First-principles data

compound & case & theory & remark & result \\
\hline
reaction MoH2Cp2* + O* → MoH2(Cp)* + cyclo[CH(O)CHCHCHCH]* on Mo(321) & - & harmonic transition-state theory on r2SCAN+rVV10//rev-vdW-DF2 & the same calculation in rev-vdW-DF2 missed its lab check on barriers; an adsorbate's ring lies on the surface, and has nearly left its metal; the path's real top is probably higher; only an estimate, as no saddle converged & log₁₀(k1/s⁻¹), forward step, per site with θ = 1 for each adsorbed reactant, T = 200 °C -13.5; log₁₀(k1/s⁻¹), forward step, per site with θ = 1 for each adsorbed reactant, T = 300 °C -8.9; log₁₀(k1/s⁻¹), forward step, per site with θ = 1 for each adsorbed reactant, T = 400 °C -5.6 \\
*CH2C + *O → *CHC + *OH on Ir(100) & - & harmonic transition-state theory on RPBE//rev-vdW-DF2 & a stray imaginary mode, so a lower structure may lie near & log₁₀(k1/s⁻¹), forward step, per site with θ = 1 for each adsorbed reactant, T = 200 °C 3.3; log₁₀(k1/s⁻¹), forward step, per site with θ = 1 for each adsorbed reactant, T = 300 °C 5.1; log₁₀(k1/s⁻¹), forward step, per site with θ = 1 for each adsorbed reactant, T = 400 °C 6.4; base-10 logarithm of the per-site reverse rate constant in s⁻¹ at 300 °C and unit coverages 2.5 \\
NiCl2(ad) + Al(CH3CH(CH2)CH3)2(ad) → NiCl(ad) + Al(CH3CH(CH2)CH3)2Cl(ad) on NiAl(100) (Al-terminated) & - & harmonic transition-state theory on RPBE//rev-vdW-DF2 & - & log₁₀(k1/s⁻¹), forward step, per site with θ = 1 for each adsorbed reactant, T = 200 °C 6.4; log₁₀(k1/s⁻¹), forward step, per site with θ = 1 for each adsorbed reactant, T = 300 °C 7.5; log₁₀(k1/s⁻¹), forward step, per site with θ = 1 for each adsorbed reactant, T = 400 °C 8.3; base-10 logarithm of the per-site reverse rate constant in s⁻¹ at 300 °C and unit coverages 8.6 \\
reaction Co(iPr-dad)2* → Co(CH3CH(CH3)NCHCNCH(CH3)CH3)(iPr-dad)* + H* on Si-terminated CoSi2(111) precovered with 16.1 Si per nm² & 1.49 nm² cell, iPr-dad: 1,4-diisopropyl-1,4-diazabutadiene & harmonic transition-state theory on rev-vdW-DF2 & this method missed its lab check on clean surfaces' barriers; the barrier may be too high, as the path starts above the reactants' lowest state; may be too fast, as any rise to the separated fragments isn't counted & log10 of the forward rate constant in s⁻¹ at 200 °C 3.3; log10 of the forward rate constant in s⁻¹ at 300 °C 4.9; log10 of the forward rate constant in s⁻¹ at 400 °C 6.1; reactive sticking coefficient at 300 °C (log10) -2.2 \\
RuF5* + Al* → RuF4* + AlF* on the Al/Ru-terminated RuAl(110) surface & - & harmonic transition-state theory on RPBE//rev-vdW-DF2 & - & log₁₀(k1/s⁻¹), forward step, per site with θ = 1 for each adsorbed reactant, T = 200 °C 13.0; log₁₀(k1/s⁻¹), forward step, per site with θ = 1 for each adsorbed reactant, T = 300 °C 13.1; log₁₀(k1/s⁻¹), forward step, per site with θ = 1 for each adsorbed reactant, T = 400 °C 13.1; base-10 logarithm of the per-site reverse rate constant in s⁻¹ at 300 °C and unit coverages -6.9 \\
the reaction Rh(C2H4)2(Cp)* → Rh(cyclo[CCHCHCHCH])(C2H4)2* + H* on Rh(211) & - & harmonic transition-state theory on RPBE//rev-vdW-DF2 & an adsorbate's ring lies on the surface, and has nearly left its metal; the barrier may be far too high, as the path may not begin at the reactant's lowest pose; only an estimate, as no saddle converged & log10 of the forward rate constant in s⁻¹ at 200 °C 8.5; log10 of the forward rate constant in s⁻¹ at 300 °C 9.4; log10 of the forward rate constant in s⁻¹ at 400 °C 10.1; base-10 logarithm of the per-site reverse rate constant in s⁻¹ at 300 °C and unit coverages -4.8 \\
reaction SiCH3* → CH3* + Si* on Sc/Si-terminated ScSi(010) (axes c < a < b) & - & harmonic transition-state theory on rev-vdW-DF2 & this method missed its lab check on barriers & log10 of the forward rate constant in s⁻¹ at 200 °C 8.2; log10 of the forward rate constant in s⁻¹ at 300 °C 9.3; log10 of the forward rate constant in s⁻¹ at 400 °C 10.0; base-10 logarithm of the per-site reverse rate constant in s⁻¹ at 300 °C and unit coverages 5.5 \\
the reaction Al(N(CH3)2)2* + CuCl* → Al(N(CH3)2)2Cl* + Cu* on Al/Cu-terminated θ-CuAl2(101) & - & harmonic transition-state theory on r2SCAN+rVV10//rev-vdW-DF2 & the same calculation in rev-vdW-DF2 missed its lab check on barriers & log₁₀(k1/s⁻¹), forward step, per site with θ = 1 for each adsorbed reactant, T = 200 °C 11.5; log₁₀(k1/s⁻¹), forward step, per site with θ = 1 for each adsorbed reactant, T = 300 °C 11.9; log₁₀(k1/s⁻¹), forward step, per site with θ = 1 for each adsorbed reactant, T = 400 °C 12.2; base-10 logarithm of the per-site reverse rate constant in s⁻¹ at 300 °C and unit coverages 7.0 \\
reaction Ru(CH2CHCHCH2)(PhEt)* → Ru(PhEt)* + CH2CHCHCH2* on Ru(0001) precovered with 10.1 H per nm² & 1.59 nm² cell, PhEt: ethylbenzene & harmonic transition-state theory on rev-vdW-DF2 & this method missed its lab check on clean surfaces' barriers; an adsorbate's ring lies on the surface, and has nearly left its metal; the barrier may be far too high, as the path may not begin at the reactant's lowest pose; the search may have missed a lower arrangement of the layer; the saddle is mainly another motion than the bond's breaking; may be too fast, as any rise to the separated fragments isn't counted & log10 of the forward rate constant in s⁻¹ at 200 °C -4.3; log10 of the forward rate constant in s⁻¹ at 300 °C -1.0; log10 of the forward rate constant in s⁻¹ at 400 °C 1.3 \\
CH3CH* → CH3C* + H* step on a η2-CuAl(001) slab with Al/Cu termination, Miller indices referred to axes b < c < a & - & harmonic transition-state theory on optB88-vdW//rev-vdW-DF2 & the same calculation in rev-vdW-DF2 missed its lab check on barriers & log10 of the forward rate constant in s⁻¹ at 200 °C -4.3; log10 of the forward rate constant in s⁻¹ at 300 °C -1.2; log10 of the forward rate constant in s⁻¹ at 400 °C 1.0; base-10 logarithm of the per-site reverse rate constant in s⁻¹ at 300 °C and unit coverages 2.2 \\
the reaction Ti(N(CH3)2)3(Cp)* + H* → Ti(N(CH3)2)2(Cp)* + HN(CH3)2* on Si-terminated TiSi(210) (axes b < c < a) & - & harmonic transition-state theory on r2SCAN+rVV10//rev-vdW-DF2 & the same calculation in rev-vdW-DF2 missed its lab check on barriers; only an estimate, as no saddle converged; further bonds break past the saddle & log₁₀(k1/s⁻¹), forward step, per site with θ = 1 for each adsorbed reactant, T = 200 °C -2.2; log₁₀(k1/s⁻¹), forward step, per site with θ = 1 for each adsorbed reactant, T = 300 °C 0.4; log₁₀(k1/s⁻¹), forward step, per site with θ = 1 for each adsorbed reactant, T = 400 °C 2.2; base-10 logarithm of the per-site reverse rate constant in s⁻¹ at 300 °C and unit coverages -12.3 \\
reaction ScCp3* + H* → ScCp2* + CpH* on Al/Sc-terminated Al3Sc(111) precovered with 6.9 H per nm² & slab area 2.03 × 10⁻¹⁴ cm² per cell & harmonic transition-state theory on RPBE//rev-vdW-DF2 & the surface itself rearranges; the search may have missed a lower arrangement of the layer; a lower path, on which other bonds change too, may exist; only an estimate, as no saddle converged; may be too fast, as any rise to the separated fragments isn't counted & log₁₀(k1/s⁻¹), forward step, per site with θ = 1 for each adsorbed reactant, T = 200 °C -2.4; log₁₀(k1/s⁻¹), forward step, per site with θ = 1 for each adsorbed reactant, T = 300 °C 0.5; log₁₀(k1/s⁻¹), forward step, per site with θ = 1 for each adsorbed reactant, T = 400 °C 2.5 \\
elementary reaction TaNI3* + H* → TaNI2* + HI* on ε-TaN(10-11) with N termination & - & harmonic transition-state theory on r2SCAN+rVV10//rev-vdW-DF2 & the same calculation in rev-vdW-DF2 missed its lab check on barriers; the barrier may be too low, as DFT didn't follow the whole path; the saddle is mainly another motion than the bond's breaking & log₁₀(k1/s⁻¹), forward step, per site with θ = 1 for each adsorbed reactant, T = 200 °C -16.8; log₁₀(k1/s⁻¹), forward step, per site with θ = 1 for each adsorbed reactant, T = 300 °C -11.4; log₁₀(k1/s⁻¹), forward step, per site with θ = 1 for each adsorbed reactant, T = 400 °C -7.6 \\
iodine transfer to the surface (SiH2I2* → SiH2I* + I*) on tetragonal WSi2(112) with Si termination and an initial Si adatom density of 14.5 nm⁻² & slab area 1.24 × 10⁻¹⁴ cm² per cell & harmonic transition-state theory on r2SCAN+rVV10//rev-vdW-DF2 & the same calculation in rev-vdW-DF2 missed its lab check on clean surfaces' barriers; the surface itself rearranges; the layer rearranges into a lower form than its reference; an adsorbed state may be short-lived; the barrier may be far too high, as the path may not begin at the reactant's lowest pose; the search may have missed a lower arrangement of the layer & log10 of the forward rate constant in s⁻¹ at 200 °C 8.0; log10 of the forward rate constant in s⁻¹ at 300 °C 8.8; log10 of the forward rate constant in s⁻¹ at 400 °C 9.3 \\
elementary step Al(N(CH3)2)(C5H5)* -> Al(C5H5)* + N(CH3)2* over Al-terminated Ni2Al3(10-11) & - & harmonic transition-state theory on rev-vdW-DF2 & this method missed its lab check on barriers & log10 of the forward rate constant in s⁻¹ at 200 °C 6.2; log10 of the forward rate constant in s⁻¹ at 300 °C 7.7; log10 of the forward rate constant in s⁻¹ at 400 °C 8.8; base-10 logarithm of the per-site reverse rate constant in s⁻¹ at 300 °C and unit coverages 6.5 \\
elementary step MoOI3* + * → MoI3* + O* on Mo5Si3(110) with Si termination & - & harmonic transition-state theory on RPBE//rev-vdW-DF2 & - & log10 of the forward rate constant in s⁻¹ at 200 °C 10.7; log10 of the forward rate constant in s⁻¹ at 300 °C 11.1; log10 of the forward rate constant in s⁻¹ at 400 °C 11.3; base-10 logarithm of the per-site reverse rate constant in s⁻¹ at 300 °C and unit coverages 0.0 \\
elementary step SiIOCH(CH3)2* → CH3CH(CH3)O* + SiI* over Si/Ti-terminated C54-TiSi2(131) with lattice axes ordered a < b < c & - & harmonic transition-state theory on optB88-vdW//rev-vdW-DF2 & the same calculation in rev-vdW-DF2 missed its lab check on barriers & log10 of the forward rate constant in s⁻¹ at 200 °C 8.9; log10 of the forward rate constant in s⁻¹ at 300 °C 9.6; log10 of the forward rate constant in s⁻¹ at 400 °C 10.1; base-10 logarithm of the per-site reverse rate constant in s⁻¹ at 300 °C and unit coverages 6.2 \\
the reaction CCHCHCHO* + O* → CCHCHCO* + OH* on Pt(111) & - & harmonic transition-state theory on r2SCAN+rVV10//rev-vdW-DF2 & the same calculation in rev-vdW-DF2 missed its lab check on barriers & log₁₀(k1/s⁻¹), forward step, per site with θ = 1 for each adsorbed reactant, T = 200 °C -1.2; log₁₀(k1/s⁻¹), forward step, per site with θ = 1 for each adsorbed reactant, T = 300 °C 1.3; log₁₀(k1/s⁻¹), forward step, per site with θ = 1 for each adsorbed reactant, T = 400 °C 3.0; base-10 logarithm of the per-site reverse rate constant in s⁻¹ at 300 °C and unit coverages -1.8 \\
SiH3CH3(ad) → SiH2CH3(ad) + H(ad) on Ni/Si-terminated NiSi(111) precovered with 2.6 × 10¹⁴ Si atoms/cm² & slab area 1.16 × 10⁻¹⁴ cm² per cell & harmonic transition-state theory on rev-vdW-DF2 & this method missed its lab check on clean surfaces' barriers & log10 of the forward rate constant in s⁻¹ at 200 °C 8.3; log10 of the forward rate constant in s⁻¹ at 300 °C 8.8; log10 of the forward rate constant in s⁻¹ at 400 °C 9.1; base-10 logarithm of the per-site reverse rate constant in s⁻¹ at 300 °C and unit coverages 3.4; reactive sticking coefficient at 300 °C (log10) -3.3 \\
the reaction Ni(CH2CHCH2)(Cp)* → Ni(CH2CHCH2)* + (Cp)* on Si-terminated NiSi2(111) precovered with 5.2 CH2CHCH2 per nm² & 1.15 nm² cell & harmonic transition-state theory on optB88-vdW//rev-vdW-DF2 & the same calculation in rev-vdW-DF2 missed its lab check on clean surfaces' barriers; the surface itself rearranges; the layer rearranges into a lower form than its reference; counts from the reactant's rearranged layer; the top may be too high, as its layer is in a higher form than the reactant's; the search may have missed a lower arrangement of the layer; a lower path may have been missed; only an estimate, as no saddle converged; may be too fast, as any rise to the separated fragments isn't counted & log10 of the forward rate constant in s⁻¹ at 200 °C -32.1; log10 of the forward rate constant in s⁻¹ at 300 °C -24.2; log10 of the forward rate constant in s⁻¹ at 400 °C -18.7 \\
reaction H2O* + O* → 2 OH* on Al-terminated D023-ZrAl3(110) & - & harmonic transition-state theory on r2SCAN+rVV10//rev-vdW-DF2 & the same calculation in rev-vdW-DF2 missed its lab check on barriers; the barrier may be too low, as DFT didn't follow the whole path & log₁₀(k1/s⁻¹), forward step, per site with θ = 1 for each adsorbed reactant, T = 200 °C 10.3; log₁₀(k1/s⁻¹), forward step, per site with θ = 1 for each adsorbed reactant, T = 300 °C 10.6; log₁₀(k1/s⁻¹), forward step, per site with θ = 1 for each adsorbed reactant, T = 400 °C 10.8; base-10 logarithm of the per-site reverse rate constant in s⁻¹ at 300 °C and unit coverages 2.6 \\
reaction MoBr* + H* → Mo* + HBr* on Mo/Si-terminated tetragonal MoSi2(110) & - & harmonic transition-state theory on rev-vdW-DF2 & this method missed its lab check on barriers; a lower path, on which other bonds change too, may exist & log₁₀(k1/s⁻¹), forward step, per site with θ = 1 for each adsorbed reactant, T = 200 °C -8.7; log₁₀(k1/s⁻¹), forward step, per site with θ = 1 for each adsorbed reactant, T = 300 °C -4.9; log₁₀(k1/s⁻¹), forward step, per site with θ = 1 for each adsorbed reactant, T = 400 °C -2.3; base-10 logarithm of the per-site reverse rate constant in s⁻¹ at 300 °C and unit coverages 11.4 \\
reaction Hf(MeCp)N* + H* → HfN* + MeCpH* on Hf/N-terminated HfN(100) & MeCpH: 1-methylcyclopentadiene & harmonic transition-state theory on r2SCAN+rVV10//rev-vdW-DF2 & the same calculation in rev-vdW-DF2 missed its lab check on barriers; close to its periodic image, so may depend on the cell's size; the path's real top is probably higher; only an estimate, as no saddle converged & log₁₀(k1/s⁻¹), forward step, per site with θ = 1 for each adsorbed reactant, T = 200 °C -11.1; log₁₀(k1/s⁻¹), forward step, per site with θ = 1 for each adsorbed reactant, T = 300 °C -7.0; log₁₀(k1/s⁻¹), forward step, per site with θ = 1 for each adsorbed reactant, T = 400 °C -4.1; base-10 logarithm of the per-site reverse rate constant in s⁻¹ at 300 °C and unit coverages 6.2 \\
surface reaction TaI5* → TaI4* + I* over Si-terminated TaSi2(10-12) with a preadsorbed I density of 6.5 per nm² & slab area 1.53 × 10⁻¹⁴ cm² per cell & harmonic transition-state theory on r2SCAN+rVV10//rev-vdW-DF2 & the same calculation in rev-vdW-DF2 missed its lab check on clean surfaces' barriers; the surface itself rearranges; an adsorbed state may be short-lived; it may split as it lands; the search may have missed a lower arrangement of the layer; the barrier may be too low, as DFT didn't follow the whole path; may be too fast, as any rise to the separated fragments isn't counted & log10 of the forward rate constant in s⁻¹ at 200 °C -1.5; log10 of the forward rate constant in s⁻¹ at 300 °C 1.1; log10 of the forward rate constant in s⁻¹ at 400 °C 2.9 \\